First-principles data

Rb2K2SeS4 (space group Cmm2) by PBE => ΔH<sub>f</sub> -0.67 eV per atom
Na<sub>4</sub>Li<sub>2</sub>CdBr<sub>8</sub> (space group I4/mmm, #139) by SevenNet-l3i5+D3(BJ) (machine-learned potential) => ΔH<sub>f</sub> -1.62 eV per atom